First-principles data

With r2SCAN meta-GGA, we obtain for YScZrO5 in P4mm a crystallographic density D_x of 4.14 g cm⁻³, a signed distance to the hull of all other phases (positive above) of 104 meV/atom and a cohesive energy (E_coh) of 7.24 eV per atom.